First-principles data

| Formula | Space group | Theory | Result |
|---|---|---|---|
| monoclinic Sc₂CeLi₃Te₆ | No. 12 | r²SCAN+rVV10 | principal EFG component Vzz at the Sc site -0.37 ×10²¹ V/m²; quadrupole asymmetry parameter for scandium 0.28; Sc quadrupolar coupling magnitude 1.99 MHz; highest nuclear quadrupole resonance frequency of scandium 0.423 MHz |
| tetragonal ZnAu₂Mg₃Sc₂ | No. 115 | r2SCAN | principal EFG component Vzz at the Sc site 0.20 ×10²¹ V/m²; quadrupole asymmetry parameter for scandium 0.57; Sc quadrupolar coupling magnitude 1.09 MHz; highest nuclear quadrupole resonance frequency of scandium 0.225 MHz |
| trigonal silver aluminum disulfide (AgAlS₂) | No. 156 | r2SCAN | principal EFG component Vzz at the Ag site -10.6 ×10²¹ V/m²; quadrupole asymmetry parameter for silver 0.00; principal EFG component Vzz at the Al site 0.174 ×10²¹ V/m²; quadrupole asymmetry parameter for aluminum 0.00; Al quadrupolar coupling magnitude 0.616 MHz; highest nuclear quadrupole resonance frequency of aluminum 0.185 MHz |
| monoclinic InAu₄Sb | No. 13 | r2SCAN | principal EFG component Vzz at the In site -10.4 ×10²¹ V/m²; quadrupole asymmetry parameter for indium 0.79; In quadrupolar coupling magnitude 194 MHz; highest nuclear quadrupole resonance frequency of indium 30.6 MHz; principal EFG component Vzz at the Sb site 7.24 ×10²¹ V/m²; quadrupole asymmetry parameter for antimony 0.61 |
| orthorhombic In₂ZnPd₅ | No. 55 | r2SCAN | principal EFG component Vzz at the Zn site 3.73 ×10²¹ V/m²; quadrupole asymmetry parameter for zinc 0.57; Zn quadrupolar coupling magnitude 11.0 MHz; highest nuclear quadrupole resonance frequency of zinc 3.12 MHz; principal EFG component Vzz at the In site 2.17 ×10²¹ V/m²; quadrupole asymmetry parameter for indium 0.15 |
| rhombohedral Rh₄Y₃ | No. 148 | r2SCAN | principal EFG component Vzz at the Y site -2.83 ×10²¹ V/m²; quadrupole asymmetry parameter for yttrium 0.52 |
| tetragonal PdRh₅La₈ | No. 82 | r2SCAN | principal EFG component Vzz at the Pd site -11.1 ×10²¹ V/m²; quadrupole asymmetry parameter for palladium 0.00; Pd quadrupolar coupling magnitude 177 MHz; highest nuclear quadrupole resonance frequency of palladium 53.1 MHz |
| SrIrTeO6 | P-31c | r2SCAN | principal EFG component Vzz at the Sr site -5.33 ×10²¹ V/m²; quadrupole asymmetry parameter for strontium 0.41; Sr quadrupolar coupling magnitude 39.3 MHz; highest nuclear quadrupole resonance frequency of strontium 6.46 MHz; principal EFG component Vzz at the Te site 9.95 ×10²¹ V/m²; quadrupole asymmetry parameter for tellurium 0.08 |
| Mg4TiZn5 | P4/mmm | r2SCAN | principal EFG component Vzz at the Ti site 4.04 ×10²¹ V/m²; quadrupole asymmetry parameter for titanium 0.00; Ti quadrupolar coupling magnitude 24.1 MHz; highest nuclear quadrupole resonance frequency of titanium 5.17 MHz |
| orthorhombic Ga₄AuCoSc₂ | No. 38 | r2SCAN | principal EFG component Vzz at the Co site 3.22 ×10²¹ V/m²; quadrupole asymmetry parameter for cobalt 0.33; Co quadrupolar coupling magnitude 32.7 MHz; highest nuclear quadrupole resonance frequency of cobalt 6.93 MHz |
| orthorhombic Ni₃Ca₂N₂ | No. 64 | r2SCAN | principal EFG component Vzz at the Ca site -3.72 ×10²¹ V/m²; quadrupole asymmetry parameter for calcium 0.99; Ca quadrupolar coupling magnitude 3.67 MHz; highest nuclear quadrupole resonance frequency of calcium 0.704 MHz; principal EFG component Vzz at the N site 1.49 ×10²¹ V/m²; quadrupole asymmetry parameter for nitrogen 0.72 |
| orthorhombic barium tellurate (BaTeO₄) | No. 60 | r2SCAN | principal EFG component Vzz at the Ba site -10.8 ×10²¹ V/m²; quadrupole asymmetry parameter for barium 0.89; Ba quadrupolar coupling magnitude 61.7 MHz; highest nuclear quadrupole resonance frequency of barium 34.7 MHz; principal EFG component Vzz at the Te site 11.4 ×10²¹ V/m²; quadrupole asymmetry parameter for tellurium 0.49 |
| Pd2AsTe | P-6m2 | r2SCAN | principal EFG component Vzz at the As site 6.62 ×10²¹ V/m²; quadrupole asymmetry parameter for arsenic 0.00; As quadrupolar coupling magnitude 49.8 MHz; highest nuclear quadrupole resonance frequency of arsenic 24.9 MHz; principal EFG component Vzz at the Te site 1.56 ×10²¹ V/m²; quadrupole asymmetry parameter for tellurium 0.00 |
| rhombohedral Ga₃IrCa₂ | No. 166 | r2SCAN | principal EFG component Vzz at the Ca site 1.01 ×10²¹ V/m²; quadrupole asymmetry parameter for calcium 0.00; Ca quadrupolar coupling magnitude 0.998 MHz; highest nuclear quadrupole resonance frequency of calcium 0.214 MHz; principal EFG component Vzz at the Ga site -7.72 ×10²¹ V/m²; quadrupole asymmetry parameter for gallium 0.24 |
| CdIrAsO6 | P-31c | r2SCAN | principal EFG component Vzz at the Cd site -2.89 ×10²¹ V/m²; quadrupole asymmetry parameter for cadmium 0.00; principal EFG component Vzz at the As site 3.13 ×10²¹ V/m²; quadrupole asymmetry parameter for arsenic 0.00; As quadrupolar coupling magnitude 23.5 MHz; highest nuclear quadrupole resonance frequency of arsenic 11.8 MHz |
| tetragonal SnSc₄Ge₂ | No. 122 | r2SCAN | principal EFG component Vzz at the Ge site 5.87 ×10²¹ V/m²; quadrupole asymmetry parameter for germanium 0.76; Ge quadrupolar coupling magnitude 27.8 MHz; highest nuclear quadrupole resonance frequency of germanium 4.41 MHz |